DFT results

We ran r²SCAN on Co2Ni in I4/mmm, no. 139 and found that its mean energy of a set of vacancies is 1.63 eV.
When BiHg2La in P4/mmm, no. 123 is calculated with r²SCAN+rVV10, the mean energy of a set of vacancies is 1.03 eV.
When Co2Ni4U3 in P-1, no. 2 is calculated with r²SCAN, the mean energy of a set of vacancies is 1.11 eV.
We ran GGA-PBEsol on Cr5W3 in Amm2, no. 38 and found that its mean energy of a set of vacancies is 2.69 eV.
We ran r²SCAN on C15 LaNi2 in Fd-3m and found that its mean energy of a set of vacancies is 0.57 eV.
We ran GGA-PBEsol on MnTa in Pm-3m, no. 221 and found that its mean energy of a set of vacancies is 2.43 eV.
We ran r²SCAN on Ga2GdIr2 in P4/nmm, no. 129 and found that its mean energy of a set of vacancies is 1.02 eV.
When GaMgZn in C2/m, no. 12 is calculated with r²SCAN, the mean energy of a set of vacancies is 0.38 eV.